Relaxed structures from a DFT study of Al on Si's site next to interstitial Fe in Si (Fd-3m)

They can include metastable forms, forms that only their symmetry keeps from distorting, and reference structures, such as a clean host or a free molecule. Many lattices were held, and may come from another functional. Learned potentials proposed many of the starting structures, and made any amorphous part.

A supercell with the defect (1 Al, 1 Fe and 215 Si atoms, charge +1, net moment 4 μB), relaxed in r2SCAN:
217
Lattice="16.3327 0 0 0 0 16.3327 0 -16.3327 0" pbc="T T T"
Si 0.676 -15.656 0.688
Si 6.123 -15.654 0.687
Si 11.567 -15.653 0.684
Si 3.401 -12.932 0.686
Si 8.853 -12.925 0.685
Si 14.289 -12.93 0.682
Si 0.678 -10.208 0.682
Si 6.128 -10.203 0.683
Si 11.569 -10.206 0.678
Si 3.402 -7.488 0.684
Si 8.848 -7.486 0.681
Si 14.289 -7.485 0.679
Si 0.676 -4.769 0.687
Si 6.124 -4.768 0.684
Si 11.57 -4.765 0.681
Si 3.399 -2.049 0.692
Si 8.848 -2.044 0.683
Si 14.292 -2.045 0.681
Si 4.762 -14.292 2.045
Si 10.207 -14.292 2.039
Si 15.649 -14.289 2.044
Si 2.04 -11.567 2.043
Si 7.485 -11.568 2.041
Si 12.93 -11.565 2.039
Si 4.762 -8.848 2.045
Si 10.208 -8.847 2.04
Si 15.651 -8.843 2.039
Si 2.042 -6.122 2.04
Si 7.487 -6.127 2.043
Si 12.93 -6.124 2.041
Si 4.767 -3.407 2.046
Si 10.21 -3.404 2.042
Si 15.651 -3.403 2.044
Si 2.04 -0.682 2.046
Si 7.489 -0.683 2.043
Si 12.934 -0.681 2.041
Si 3.4 -15.652 3.404
Si 8.849 -15.652 3.4
Si 14.291 -15.652 3.406
Si 0.678 -12.929 3.403
Si 6.124 -12.928 3.401
Si 11.561 -12.924 3.393
Si 3.402 -10.21 3.405
Si 8.845 -10.206 3.402
Si 14.289 -10.203 3.399
Si 0.677 -7.476 3.395
Si 6.125 -7.486 3.404
Si 11.568 -7.485 3.401
Si 3.403 -4.766 3.405
Si 8.848 -4.765 3.402
Si 14.289 -4.762 3.403
Si 0.678 -2.042 3.406
Si 6.125 -2.042 3.403
Si 11.572 -2.042 3.4
Si 12.914 -14.289 4.747
Si 2.042 -8.828 4.746
Si 2.04 -14.29 4.764
Si 7.492 -14.287 4.755
Si 4.764 -11.572 4.767
Si 10.207 -11.565 4.761
Si 15.65 -11.563 4.758
Si 7.485 -8.846 4.763
Si 12.93 -8.844 4.762
Si 4.763 -6.126 4.766
Si 10.208 -6.124 4.763
Si 15.651 -6.12 4.762
Si 2.04 -3.404 4.763
Si 7.487 -3.401 4.761
Si 12.931 -3.4 4.763
Si 4.763 -0.679 4.762
Si 10.213 -0.678 4.759
Si 15.655 -0.679 4.77
Si 11.569 -15.651 6.125
Si 0.684 -15.647 6.132
Si 6.13 -15.647 6.11
Si 3.399 -12.934 6.127
Si 8.849 -12.929 6.121
Si 14.265 -12.923 6.097
Si 0.677 -10.178 6.096
Si 6.124 -10.208 6.125
Si 11.566 -10.203 6.122
Si 3.402 -7.488 6.127
Si 8.846 -7.485 6.122
Si 14.289 -7.48 6.122
Si 0.679 -4.764 6.126
Si 6.129 -4.766 6.121
Si 11.57 -4.762 6.122
Si 3.4 -2.04 6.12
Si 8.856 -2.045 6.116
Si 14.291 -2.041 6.126
Si 2.041 -11.527 7.445
Si 4.777 -14.295 7.486
Si 10.209 -14.286 7.484
Si 15.616 -14.284 7.451
Si 7.492 -11.565 7.48
Si 12.926 -11.563 7.482
Si 4.764 -8.85 7.489
Si 10.207 -8.843 7.483
Si 15.65 -8.839 7.482
Si 2.041 -6.125 7.485
Si 7.486 -6.125 7.485
Si 12.93 -6.12 7.485
Si 4.754 -3.409 7.477
Si 10.211 -3.401 7.484
Si 15.65 -3.404 7.486
Si 2.049 -0.684 7.5
Si 7.503 -0.664 7.466
Si 12.932 -0.678 7.486
Si 0.574 -12.81 8.728
Si 3.448 -15.678 8.845
Si 8.853 -15.652 8.849
Si 14.293 -15.649 8.849
Si 6.129 -12.925 8.838
Si 11.571 -12.928 8.844
Si 8.848 -10.206 8.844
Si 14.265 -10.179 8.842
Si 0.68 -7.485 8.848
Si 6.125 -7.485 8.845
Si 11.56 -7.475 8.843
Si 3.404 -4.768 8.849
Si 8.853 -4.768 8.841
Si 14.29 -4.763 8.849
Si 6.183 -2.08 8.801
Si 0.675 -2.042 8.848
Si 11.572 -2.042 8.846
Si 3.399 -10.211 8.851
Al 1.9 -14.207 10.123
Si 7.483 -14.284 10.2
Si 12.93 -14.289 10.206
Si 4.777 -11.573 10.21
Si 10.21 -11.567 10.203
Si 15.617 -11.532 10.203
Si 2.042 -8.847 10.208
Si 7.491 -8.841 10.202
Si 12.914 -8.829 10.208
Si 4.764 -6.128 10.209
Si 10.206 -6.122 10.211
Si 15.651 -6.125 10.208
Si 2.029 -3.411 10.2
Si 7.501 -3.417 10.218
Si 12.925 -3.408 10.209
Si 4.813 -0.768 10.191
Si 10.212 -0.681 10.207
Si 15.643 -0.695 10.213
Fe 3.452 -15.541 11.458
Si 0.643 -15.689 11.606
Si 6.14 -15.656 11.574
Si 11.571 -15.652 11.568
Si 3.449 -12.932 11.596
Si 8.853 -12.933 11.568
Si 14.294 -12.933 11.566
Si 0.687 -10.215 11.565
Si 6.129 -10.196 11.562
Si 11.569 -10.208 11.569
Si 3.401 -7.488 11.57
Si 8.848 -7.486 11.568
Si 14.293 -7.489 11.57
Si 0.678 -4.769 11.574
Si 6.125 -4.771 11.57
Si 11.568 -4.767 11.57
Si 3.408 -2.082 11.571
Si 8.853 -2.043 11.569
Si 14.28 -2.048 11.569
Si 10.212 -14.292 12.929
Si 15.643 -14.296 12.946
Si 2.05 -11.584 12.935
Si 7.502 -11.552 12.913
Si 12.934 -11.57 12.927
Si 15.658 -8.853 12.929
Si 4.764 -8.847 12.929
Si 10.212 -8.844 12.927
Si 2.041 -6.129 12.932
Si 7.489 -6.128 12.932
Si 12.934 -6.125 12.93
Si 4.773 -3.417 12.947
Si 10.21 -3.406 12.934
Si 15.651 -3.403 12.927
Si 2.032 -0.701 12.95
Si 7.486 -0.694 12.943
Si 12.928 -0.68 12.931
Si 4.813 -14.275 13.022
Si 3.405 -15.654 14.333
Si 8.853 -15.654 14.291
Si 14.279 -15.651 14.3
Si 0.673 -12.93 14.293
Si 6.182 -12.884 14.332
Si 11.571 -12.93 14.29
Si 3.399 -10.203 14.291
Si 8.854 -10.201 14.293
Si 14.292 -10.209 14.29
Si 0.678 -7.488 14.293
Si 6.125 -7.488 14.291
Si 11.572 -7.485 14.291
Si 3.401 -4.775 14.299
Si 8.849 -4.768 14.293
Si 14.292 -4.764 14.293
Si 0.678 -2.068 14.319
Si 6.129 -2.054 14.302
Si 11.57 -2.043 14.292
Si 10.211 -11.569 15.649
Si 12.931 -8.847 15.65
Si 2.026 -14.283 15.662
Si 7.501 -14.303 15.666
Si 12.924 -14.291 15.659
Si 4.753 -11.56 15.66
Si 15.649 -11.567 15.655
Si 2.039 -8.845 15.655
Si 7.487 -8.846 15.651
Si 4.767 -6.131 15.656
Si 10.211 -6.127 15.653
Si 15.651 -6.125 15.653
Si 2.046 -3.418 15.668
Si 7.492 -3.412 15.66
Si 12.931 -3.403 15.652
Si 4.772 -0.699 15.665
Si 10.21 -0.685 15.655
Si 15.65 -0.677 15.653

A supercell with the defect (1 Al, 1 Fe and 63 Si atoms, charge +1, net moment 4 μB), relaxed in r2SCAN:
65
Lattice="10.8884 0 0 0 0 10.8885 0 -10.8885 0" pbc="T T T"
Fe 3.443 -4.669 0.584
Si 0.687 -10.223 0.682
Si 6.121 -10.202 0.673
Si 3.405 -7.524 0.685
Si 8.847 -7.491 0.679
Si 0.641 -4.793 0.712
Si 6.146 -4.77 0.687
Si 3.448 -2.048 0.71
Si 8.855 -2.048 0.678
Si 10.217 -8.85 2.035
Si 2.05 -0.702 2.048
Si 7.505 -0.662 2.018
Si 4.77 -8.86 2.057
Si 2.029 -6.135 2.052
Si 7.49 -6.141 2.056
Si 4.812 -3.393 2.129
Si 10.204 -3.408 2.054
Si 3.395 -10.215 3.409
Si 8.853 -10.203 3.403
Si 0.677 -7.503 3.419
Si 6.124 -7.497 3.412
Si 3.403 -4.768 3.443
Si 8.845 -4.763 3.407
Si 0.673 -2.046 3.406
Si 6.174 -1.992 3.429
Si 2.043 -8.844 4.761
Si 7.49 -8.85 4.766
Si 4.77 -6.141 4.775
Si 10.216 -6.119 4.765
Si 2.029 -3.397 4.772
Si 7.486 -3.411 4.759
Si 4.753 -0.68 4.775
Si 10.209 -0.677 4.76
Si 0.677 -10.189 6.107
Si 6.125 -10.209 6.126
Si 3.395 -7.491 6.131
Si 8.853 -7.487 6.119
Si 0.684 -4.765 6.14
Si 6.122 -4.758 6.118
Si 3.399 -2.052 6.134
Si 8.828 -2.034 6.104
Si 2.046 -0.643 7.449
Si 4.753 -8.856 7.486
Si 10.209 -8.842 7.483
Si 2.047 -6.131 7.506
Si 7.506 -6.101 7.467
Si 4.774 -3.409 7.493
Si 10.177 -3.395 7.455
Si 7.484 -0.677 7.483
Si 0.581 -1.925 8.731
Si 8.828 -10.187 8.84
Si 6.174 -7.51 8.796
Si 3.445 -4.792 8.849
Si 6.126 -2.039 8.843
Si 3.399 -10.217 8.858
Si 0.673 -7.489 8.853
Si 8.854 -4.76 8.854
Al 1.905 -3.32 10.126
Si 2.031 -8.854 10.203
Si 7.485 -8.841 10.217
Si 4.811 -6.208 10.196
Si 10.204 -6.135 10.214
Si 7.484 -3.394 10.2
Si 4.774 -0.69 10.213
Si 10.177 -0.648 10.201

A supercell with the defect (1 Al, 1 Fe and 63 Si atoms, charge +1, net moment 4 μB), relaxed in HSE06:
65
Lattice="10.8884 0 0 0 0 10.8885 0 -10.8885 0" pbc="T T T"
Fe 3.434 -4.646 0.557
Si 0.686 -10.224 0.682
Si 6.122 -10.203 0.675
Si 3.403 -7.524 0.688
Si 8.847 -7.492 0.68
Si 0.64 -4.799 0.716
Si 6.158 -4.771 0.686
Si 3.45 -2.037 0.712
Si 8.857 -2.048 0.678
Si 10.214 -8.854 2.034
Si 2.049 -0.697 2.05
Si 7.506 -0.663 2.019
Si 4.771 -8.86 2.059
Si 2.01 -6.154 2.072
Si 7.495 -6.142 2.059
Si 4.829 -3.377 2.135
Si 10.204 -3.408 2.055
Si 3.394 -10.215 3.411
Si 8.851 -10.205 3.404
Si 0.664 -7.517 3.434
Si 6.125 -7.497 3.412
Si 3.402 -4.77 3.442
Si 8.846 -4.763 3.409
Si 0.674 -2.046 3.407
Si 6.181 -1.988 3.441
Si 7.49 -8.85 4.767
Si 2.045 -8.849 4.767
Si 4.772 -6.141 4.775
Si 10.213 -6.117 4.77
Si 2.03 -3.396 4.772
Si 7.489 -3.41 4.762
Si 4.753 -0.679 4.777
Si 10.209 -0.677 4.76
Si 0.675 -10.19 6.109
Si 6.123 -10.21 6.127
Si 3.394 -7.491 6.131
Si 8.851 -7.488 6.122
Si 0.683 -4.764 6.141
Si 6.123 -4.758 6.118
Si 3.397 -2.052 6.136
Si 8.826 -2.036 6.104
Si 10.173 -3.391 7.45
Si 2.044 -0.641 7.448
Si 4.752 -8.859 7.483
Si 10.208 -8.843 7.485
Si 2.046 -6.132 7.501
Si 7.506 -6.102 7.467
Si 4.778 -3.406 7.489
Si 7.485 -0.676 7.483
Si 0.568 -1.918 8.723
Si 8.826 -10.188 8.845
Si 6.182 -7.525 8.791
Si 3.449 -4.796 8.84
Si 6.128 -2.039 8.843
Si 3.398 -10.217 8.858
Si 0.673 -7.489 8.853
Si 8.857 -4.761 8.853
Al 1.887 -3.301 10.108
Si 2.031 -8.854 10.203
Si 7.488 -8.845 10.217
Si 4.829 -6.22 10.181
Si 10.204 -6.137 10.214
Si 7.49 -3.392 10.197
Si 4.778 -0.685 10.21
Si 10.175 -0.645 10.199

A supercell with the defect (1 Al, 1 Fe and 63 Si atoms, charge +1, net moment 4 μB), relaxed in PBEsol:
65
Lattice="10.8884 0 0 0 0 10.8885 0 -10.8885 0" pbc="T T T"
Fe 3.444 -4.702 0.617
Si 0.691 -10.225 0.684
Si 6.115 -10.2 0.671
Si 3.408 -7.512 0.68
Si 8.847 -7.487 0.678
Si 0.653 -4.788 0.706
Si 6.128 -4.773 0.688
Si 3.445 -2.067 0.714
Si 8.854 -2.053 0.677
Si 10.22 -8.848 2.032
Si 2.036 -6.125 2.044
Si 2.055 -0.709 2.047
Si 7.506 -0.658 2.013
Si 4.766 -8.855 2.057
Si 7.485 -6.137 2.054
Si 4.809 -3.398 2.124
Si 10.208 -3.409 2.051
Si 3.395 -10.214 3.408
Si 8.855 -10.2 3.401
Si 0.684 -7.495 3.41
Si 6.125 -7.497 3.412
Si 3.407 -4.764 3.433
Si 8.847 -4.762 3.403
Si 0.672 -2.046 3.407
Si 6.174 -1.989 3.421
Si 7.489 -8.851 4.766
Si 2.043 -8.841 4.758
Si 4.768 -6.141 4.772
Si 10.22 -6.117 4.762
Si 2.029 -3.399 4.768
Si 7.483 -3.413 4.755
Si 4.751 -0.683 4.774
Si 10.208 -0.676 4.76
Si 0.677 -10.187 6.104
Si 6.126 -10.21 6.126
Si 3.395 -7.491 6.131
Si 8.856 -7.486 6.115
Si 0.688 -4.767 6.141
Si 6.117 -4.754 6.117
Si 3.401 -2.059 6.134
Si 8.827 -2.033 6.104
Si 2.052 -0.64 7.445
Si 4.75 -8.857 7.489
Si 10.208 -8.843 7.483
Si 2.052 -6.129 7.513
Si 7.509 -6.096 7.461
Si 4.768 -3.415 7.503
Si 10.178 -3.399 7.457
Si 7.482 -0.681 7.487
Si 0.583 -1.918 8.725
Si 8.826 -10.185 8.84
Si 6.175 -7.503 8.791
Si 6.122 -2.04 8.846
Si 3.4 -10.217 8.865
Si 0.672 -7.488 8.851
Si 3.442 -4.795 8.869
Si 8.854 -4.759 8.858
Al 1.917 -3.322 10.129
Si 2.03 -8.849 10.205
Si 7.48 -8.837 10.219
Si 4.808 -6.204 10.198
Si 10.208 -6.132 10.215
Si 7.475 -3.399 10.205
Si 4.766 -0.698 10.221
Si 10.177 -0.65 10.206

A supercell with the defect (1 Al, 1 Fe and 63 Si atoms, charge +1, net moment 4 μB), relaxed in RPBE:
65
Lattice="10.8884 0 0 0 0 10.8885 0 -10.8885 0" pbc="T T T"
Fe 3.443 -4.689 0.605
Si 0.689 -10.224 0.683
Si 6.118 -10.201 0.672
Si 3.407 -7.518 0.682
Si 8.847 -7.488 0.678
Si 0.648 -4.79 0.708
Si 6.136 -4.771 0.687
Si 3.447 -2.056 0.712
Si 8.855 -2.052 0.677
Si 10.217 -8.849 2.034
Si 2.053 -0.705 2.046
Si 7.507 -0.659 2.014
Si 4.767 -8.857 2.057
Si 2.027 -6.135 2.053
Si 7.487 -6.139 2.055
Si 4.814 -3.391 2.131
Si 10.207 -3.408 2.052
Si 3.395 -10.214 3.409
Si 8.854 -10.202 3.402
Si 0.676 -7.502 3.418
Si 6.124 -7.496 3.411
Si 3.404 -4.765 3.438
Si 8.846 -4.762 3.404
Si 0.674 -2.045 3.405
Si 6.178 -1.987 3.428
Si 7.489 -8.851 4.766
Si 2.044 -8.843 4.761
Si 4.769 -6.141 4.773
Si 10.216 -6.117 4.765
Si 2.029 -3.398 4.77
Si 7.485 -3.413 4.757
Si 4.751 -0.681 4.775
Si 10.208 -0.677 4.76
Si 0.677 -10.188 6.105
Si 6.125 -10.209 6.126
Si 3.395 -7.491 6.131
Si 8.854 -7.487 6.117
Si 0.686 -4.766 6.14
Si 6.119 -4.756 6.117
Si 3.4 -2.056 6.134
Si 8.828 -2.033 6.104
Si 2.051 -0.64 7.446
Si 4.75 -8.857 7.487
Si 10.208 -8.843 7.483
Si 2.049 -6.13 7.509
Si 7.509 -6.098 7.463
Si 4.77 -3.412 7.498
Si 10.177 -3.398 7.457
Si 7.483 -0.679 7.485
Si 0.581 -1.918 8.725
Si 8.827 -10.186 8.84
Si 6.178 -7.509 8.79
Si 6.124 -2.04 8.844
Si 3.4 -10.216 8.862
Si 0.672 -7.488 8.852
Si 3.443 -4.794 8.858
Si 8.854 -4.76 8.857
Al 1.91 -3.318 10.124
Si 2.03 -8.851 10.204
Si 7.483 -8.839 10.219
Si 4.813 -6.21 10.193
Si 10.207 -6.133 10.215
Si 7.479 -3.397 10.202
Si 4.77 -0.694 10.216
Si 10.177 -0.649 10.206
